First-principles data

Within PET-MAD-S 1.6 (machine-learned potential), P substituting for C (site 1 of 4) in Hf7TiC8 in P4/mmm (1 in 16) is found to have a substitution energy of 0.43 eV.

Within DFT (LDA), a Ca atom occupying a Mg lattice site (Ca_{Mg}) in ordered Mg0.5Hg0.5O in R-3m (on 1 of 13 sublattice sites) (remark: doubtful: it includes the strain energy of another functional's geometry) is found to have a substitution energy of -0.56 eV.

Within r2SCAN+SOC, a Pt atom occupying an Ir lattice site (Pt_{Ir}) in A15 Mo3Ir (on 1 of 8 sublattice sites) is found to have a substitution energy of 0.05 eV.

Cs substituting for Rb in RbGaPH in P3m1 (1 in 9) was studied in DFT-HSE06 (remark: doubtful: it includes the strain energy of another functional's geometry), where its substitution energy equals 0.12 eV.

A Si atom occupying a P lattice site (Si_{P}) in GaBP2 in P-4m2 (on 1 of 16 sublattice sites) was studied in SCAN+rVV10 (remark: doubtful: it includes the strain energy of another functional's geometry), where its substitution energy equals 1.36 eV.

A Te atom occupying a Se lattice site (Te_{Se}) (site 5 of 5) in HfPt2SSe5 in P3m1 (on 1 of 20 sublattice sites) was studied in optB88-vdW (remark: doubtful: it includes the strain energy of another functional's geometry), where its substitution energy equals 0.87 eV.

An Ag atom occupying a Si lattice site (Ag_{Si}) in wurtzstannite Cu2ZnSiSe4 (on 1 of 4 sublattice sites) was studied in MACE-MPA-0 (machine-learned potential), where its substitution energy equals 1.74 eV.

S substituting for Te in V3Te2 in I4/mmm (1 in 10) was studied in vdW-DF-cx (remark: doubtful: it includes the strain energy of another functional's geometry), where its substitution energy equals -1.37 eV.